amorphous indium gallium zinc oxide with an atomic ratio of In:Ga:Zn = 2:1:1, O atom (bonded to 1 In and 3 Zn at 2.04 to 2.11 Å), quenched, defect-free, sample ID 2 by HSE06 on r²SCAN geometries (remark: such values missed their lab check; a learned potential made the glass) => ¹⁷O quadrupolar coupling constant C_Q 3.77 MHz
amorphous indium gallium zinc oxide with an atomic ratio of In:Ga:Zn = 3:1:2, O atom (bonded to 3 In; 3.12 Å from the defect) at an O vacancy holding one H (charge +1; as H on metal; the missing O was bonded to 3 In and 1 Zn; nearest metals Zn at 2.0 Å, In at 2.2 Å, In at 2.5 Å, In at 2.5 Å and In at 3.6 Å) by LAK on r²SCAN geometries (remark: such values missed their lab check; a learned potential made the glass) => ¹⁷O quadrupolar coupling constant C_Q 5.03 MHz
reduced-density amorphous InGaZnO<sub>4</sub> (ρ = 5.53 g cm⁻³), O atom (bonded to 2 In and 1 Ga; 2.38 Å from the defect) at an O vacancy (charge 0; the missing O was bonded to 1 In, 2 Ga and 1 Zn; nearest metals Zn at 1.5 Å, Ga at 1.7 Å, Ga at 2.3 Å, In at 2.4 Å and Ga at 3.7 Å) by LAK on r²SCAN geometries (remark: such values missed their lab check; a learned potential made the glass) => ¹⁷O quadrupolar coupling constant C_Q 5.50 MHz
amorphous indium gallium zinc oxide with an atomic ratio of In:Ga:Zn = 1:3:2, O atom (bonded to 1 Ga and 2 Zn; 3.78 Å from the defect) at an O vacancy holding one H (charge +1; as H on metal; the missing O was bonded to 2 Ga and 1 Zn; nearest metals Ga at 2.0 Å, Ga at 2.0 Å, Zn at 2.9 Å, Ga at 3.2 Å and Ga at 3.3 Å) by r2SCAN (remark: such values missed their lab check; a learned potential made the glass) => ¹⁷O quadrupolar coupling constant C_Q 5.14 MHz, quadrupole asymmetry parameter η 0.41